Computed values

1. NbWMn4 (F-43m), neutral niobium-on-tungsten antisite defect (NbW), supercell size: 24 atoms: DFT-PBEsol density of states within about 0.4 eV of the Fermi energy 1.413 states/eV per atom, spin polarization P close to the Fermi level 0.18 %, cell spin magnetic moment 1.435 Bohr magnetons, maximum site-projected spin moment 0.108 Bohr magnetons
2. Zr$_2$NbSe$_6$, I at the Se position (next to 1 Nb and 2 Zr) in a sheet, 1 in 18: MS0 (remark: doubtful: it includes the strain energy of another functional's geometry) substitutional energy 0.29 eV
3. Ca3Pd2Au (Cmmm), neutral C interstitial, 24-atom cell, from the pure elements: hybrid DFT (HSE06) (remark: doubtful: it includes the strain energy of another functional's geometry) formation enthalpy 2.42 eV
4. Ti$_4$InGeN$_2$ (P$\bar{6}$m2, No. 187), (11$\bar{2}$0) slab, 4.5 Å film: hybrid DFT (HSE06) calculated band gap E$_g$ 0.00 eV
5. ordered BeAl$_{0.5}$Ga$_{0.5}$SiN$_3$ (P1, No. 1): SevenNet-l3i5 (machine-learned potential) E$_f$ -1.13 eV atom⁻¹
6. Ta$_6$Ga$_5$ (P6$_3$/mmc, No. 194), Al at the Ga position (next to 8 Ta), 1 in 20: DFT (r2SCAN) density of states within about 0.4 eV of the Fermi energy 0.388 states/eV per atom
7. Nb$_2$Mo$_3$Se$_{10}$, two-dimensional structure: GFN1-xTB (tight binding) density of states within about 0.4 eV of the Fermi energy 0.683 states/eV per atom
8. Ba$_4$Ga (I4/m, No. 87): BLYP density of states within about 0.4 eV of the Fermi energy 0.929 states/eV per atom